DFT results

Compound, Space group, Functional, Remark, Mixing energy relative to U2OsAl3 and U2ReAl3 in the P63/mmc structure [meV per atom]
Al6OsReU4, P-3m1, r2SCAN, doubtful: the cell and its end members may not have kept one structure, -0.033